First-principles data

Task: estimate the PBEsol + Landauer transport result for F at the Σ27 (115)[11̄0] symmetric tilt grain boundary of fcc Cu (substitutional at Cu site, 3.01 solute atoms/nm²) (remark: the same calculation in r2SCAN missed its lab check on pure metals' clean boundaries; may depend on the cell's size; the solute changed the boundary's structure; may not be converged; the boundary changed form in its last relaxation).
Answer: Δγ_GB (specific resistance change from the clean GB) 0.208 fΩ m², AR 0.330 fΩ m², mean reflection coefficient for electrons 27.2 % and ballistic Landauer conductance per unit area 0.8244 ×10¹⁵ S/m²

Q: What does r2SCAN + Landauer transport give for C at the [11̄0]-tilt Σ3 (112) coherent twin boundary in body-centered cubic W (interstitial impurity, 1.36 impurity atoms per nm²) (remark: this method missed its lab check on pure metals' clean boundaries; may not be converged)?
A: The Δγ_GB (specific resistance change from the clean GB) is 0.024 fΩ m², the AR is 1.02 fΩ m², the mean reflection coefficient for electrons is 46.1 % and the ballistic Landauer conductance per unit area is 0.4520 ×10¹⁵ S/m².

Task: estimate the LDA + Landauer transport result for Mn at the Σ5 (310)[001] symmetric tilt grain boundary in fcc Ir (substituting for Ir, 4.28 solute atoms per nm²) (remark: the same calculation in r2SCAN missed its lab check on pure metals' clean boundaries; the solute changed the boundary's structure; what a magnetic solute adds depends strongly on the functional; may not be converged).
Answer: Δγ_GB (specific resistance change from the clean GB) -0.023 fΩ m², AR 0.754 fΩ m², mean reflection coefficient for electrons 60.8 % and ballistic Landauer conductance per unit area 0.8072 ×10¹⁵ S/m²

Task: estimate the LAK + Landauer transport result for Ta on the Si sublattice at the (113) twin in C54 TiSi₂ (1.4 solute atoms nm⁻², cell setting with a shortest and c longest) (remark: the same calculation in r2SCAN missed its lab check on pure metals' clean boundaries; may not be converged).
Answer: Δγ_GB (specific resistance change from the clean GB) 0.050 fΩ m², AR 1.71 fΩ m², mean reflection coefficient for electrons 50.9 % and ballistic Landauer conductance per unit area 0.2970 ×10¹⁵ S/m²

Task: estimate the LAK + Landauer transport result for Ti substituting for Ni at the Σ3 (111)[1-10] symmetric tilt grain boundary in CsCl-type NiAl (7.04 solute atoms per nm²) (remark: the same calculation in r2SCAN missed its lab check on pure metals' clean boundaries; the solute changed the boundary's structure; may not be converged).
Answer: Δγ_GB (specific resistance change from the clean GB) 3.17 fΩ m², AR 3.89 fΩ m², mean reflection coefficient for electrons 80.7 % and ballistic Landauer conductance per unit area 0.2078 ×10¹⁵ S/m²

Q: What does LAK + Landauer transport give for Mo on the Al site at the Σ3 (111)[11̄0] symmetric tilt grain boundary of CsCl-type RuAl (6.49 solute atoms/nm²) (remark: the same calculation in r2SCAN missed its lab check on pure metals' clean boundaries; the solute hardly binds there; the solute's site lies off the boundary plane; may not be converged)?
A: The Δγ_GB (specific resistance change from the clean GB) is 1.4 fΩ m², the AR is 2.93 fΩ m², the mean reflection coefficient for electrons is 80.3 % and the ballistic Landauer conductance per unit area is 0.2738 ×10¹⁵ S/m².

Task: estimate the PBEsol + Landauer transport result for Cl at the (10-13)[1-210] symmetric tilt grain boundary in hcp Ru (substituting for Ru, 2.25 solute atoms per nm²) (remark: the same calculation in r2SCAN missed its lab check on pure metals' clean boundaries; may not be converged).
Answer: Δγ_GB (specific resistance change from the clean GB) 0.16 fΩ m², AR 0.480 fΩ m², mean reflection coefficient for electrons 45.6 % and ballistic Landauer conductance per unit area 0.9496 ×10¹⁵ S/m²

Task: estimate the LAK + Landauer transport result for θ-CuAl₂ (211) twin boundary with Ag replacing Al (1.36 solute atoms/nm²) (remark: the same calculation in r2SCAN missed its lab check on pure metals' clean boundaries; may include another fault beside the boundary; may not be converged).
Answer: Δγ_GB (specific resistance change from the clean GB) 0.117 fΩ m², AR 1.07 fΩ m², mean reflection coefficient for electrons 49.8 % and ballistic Landauer conductance per unit area 0.4678 ×10¹⁵ S/m²